Computed values

1. indium gallium oxide (amorphous, 2 In per 1 Ga), O atom (bonded to 2 In and 1 Ga at 1.83 to 2.13 Å), non-defective cell, melt-quench realization 1: LAK on r2SCAN geometries (remark: such values missed their lab check; a learned potential made the glass) quadrupole coupling C_Q of ¹⁷O 4.72 MHz
2. α-Al2O3 (R-3c), point defect C_Al, charge-state-specific ground-state geometry: HSE06 hybrid DFT (remark: not checked against measurements) transition level above valence band (0/-1) 5.04 eV, pressure coefficient of the transition level's height above the valence band (0/-1) 12 meV/GPa, pressure coefficient of the transition level's depth below the conduction band (0/-1) 40 meV/GPa
3. low-cristobalite SiO2 (101) facet terminated by single silanols at 4.9/nm², surface O atom (bonded to H and Si, and to Sn of the adsorbate; donating an H bond to O; level with the adsorbate-free surface's top heavy atom) beside intact adsorbed SnCl4, surface coverage 0.61 nm⁻²: r2SCAN+rVV10 bond length O-H 0.98 Å, bond length O-Si 1.66 Å, bond length O-Sn (to the adsorbate) 2.36 Å, hydrogen-bond length from H to its acceptor (donated to O) 2.13 Å
4. pristine RuAl (110) facet, W atom (bonded to O and 4 Cl, and to 2 Ru of the surface) of intact adsorbed WOCl4, surface coverage 1.00 nm⁻²: r2SCAN+rVV10 (remark: at best metastable, as a reacted form is lower) bond length W-O 1.80 Å, shortest bond length W-Cl 2.32 Å, longest bond length W-Cl 2.68 Å, shortest bond length W-Ru (to the surface) 2.67 Å, longest bond length W-Ru (to the surface) 2.91 Å, height above the adsorbate-free surface's top heavy atom 2.2 Å
5. gas-phase reaction SeMe2 → SeMe + Me: PBE0-D3(BJ) bond dissociation enthalpy at 298 K 257.8 kJ/mol, reaction entropy at 298 K and 1 bar 149 J/(mol K)
6. unimolecular gas-phase decomposition of Ga(O2CH)3 to Ga(O2CH)2 + O2CH: PBE0-D3(BJ)//ωB97X-D3(BJ) (remark: not checked against measurements) bond dissociation energy at 0 K 4.36 eV
7. dissociative attachment process e + C2F3I → F + CF2CI⁻ in the gas phase, parent molecule: trifluoroiodoethylene: CCSD(T)//ωB97X-D3(BJ) (remark: not checked against measurements) thermochemical threshold energy at 0 K 2.23 eV
8. zinc-blende Ge0.5Si0.5 (F-43m), point defect Mg_Si: DD-RSH-CAM (remark: may be too deep; a charge may not be stable; a less sure level) transition level above valence band (0/-1) 0.49 eV, transition level below conduction band (0/-1) 0.52 eV
9. the reaction AlCpCl* → Al(Cp)* + Cl* on Al/Ir-terminated IrAl(110): r2SCAN+rVV10//rev-vdW-DF2 (remark: this method puts whole depositions too far uphill) reaction energy (each species adsorbed separately) 0.93 eV
10. transition state of the gas-phase addition Ta((CH3)3CN)(N(CH3)2)3 + N2H4 → Ta((CH3)3CNH)(N(CH3)2)3(NH2NH), singlet-state reaction: ωB97X-D3(BJ) H-N distance (breaking bond) 1.35 Å, H-N Mayer bond order (breaking bond) 0.40, Ta-N distance (forming bond) 2.31 Å, Ta-N Mayer bond order (forming bond) 0.63, H-N distance (forming bond) 1.26 Å, H-N Mayer bond order (forming bond) 0.41
11. acid dissociation [Sb(H3SiO4)(OH)2(H2O)] ⇌ [Sb(H2SiO4)(OH)2(H2O)]⁻ + H⁺ in water, ligand, in any protonation state: silicate: PBE0-D3(BJ)/SMD//B3LYP-D4 with no outer waters and a literature proton hydration energy (remark: the same calculation in ωB97M-V/SMD missed its lab check; the method's mean absolute error on like measurements is 4.1 log units) pKa at 25 °C 12.9
12. Mg2Ga (P-62c), r2SCAN-relaxed structure: r2SCAN + SOC + Boltzmann transport with a constant relaxation time (remark: the same calculation in r2SCAN missed its lab check on Hall coefficients for a constant mean free path) ordinary weak-field Hall coefficient at 295 K (negative if electron-like) (field along a) 1.55 ×10⁻¹⁰ m³/C, ordinary weak-field Hall coefficient at 295 K (negative if electron-like) (field along c) 4.10 ×10⁻¹⁰ m³/C, ordinary weak-field Hall coefficient at 295 K (negative if electron-like) (averaged over directions) 2.40 ×10⁻¹⁰ m³/C
13. bare rutile TiO2(110), ordered monolayer of the thiol C18H38S (R-SH → RS* + H*, R = octadecyl, H* on a surface anion), 5.23 molecules/nm², 2 per cell: rev-vdW-DF2 (remark: this kind of calculation missed its lab check; sensitive to the slab's thickness; not every molecule is bonded to the surface; protons moved, so the layer isn't quite the equation's product) monolayer thickness (from the uncoated surface's top atom to the molecules', not counting H) 22.6 Å
14. neutral F atom interacting with a neutral Fe atom in vacuum, lowest electronic state found, relative to the separated-atom limit: scalar-relativistic LDA (remark: not checked against measurements) interaction energy (0.4 Å apart) 935.6 eV, interaction energy (0.45 Å apart) 648.1 eV, interaction energy (0.5 Å apart) 454.8 eV, interaction energy (0.6 Å apart) 235.6 eV, interaction energy (0.7 Å apart) 130.8 eV, interaction energy (0.8 Å apart) 76.43 eV
15. PdBr → Pd + Br (gas phase): r2SCAN-D4//ωB97X-D3(BJ) (remark: not checked against measurements; includes a large, rough spin-orbit shift) bond dissociation energy at 0 K 2.80 eV
16. As on S's site in free-standing monolayer 1T-SnS2: HSE06 hybrid DFT (remark: the defect holds the carrier little better than the perfect sheet does; the same atoms are lower as another defect; such values missed their lab check) transition level above valence band (+2/+1) 0.08 eV, transition level below conduction band (+2/+1) 2.45 eV, transition level relative to the vacuum level (+2/+1) -7.37 eV